Computed values

DFT (r2SCAN) run on O vacancy with added F near the interface of SiO2 on the polar faces of 4H-SiC, 2.6 Å into the amorphous SiO2 from interface 1, the Si face, (0001), of 4H-SiC against SiO2 (remark: one site in one model; the passivant doesn't stay bonded at the defect; a nearby site is lower; a lower state of another sort isn't counted; the same calculation in HSE06 missed its lab check) finished: trap energy E_T − E_V for the +1/0 transition, with E_V of 4H-SiC = 1.13 eV, trap energy E_T − E_V for the 0/-1 transition, with E_V of 4H-SiC = 2.05 eV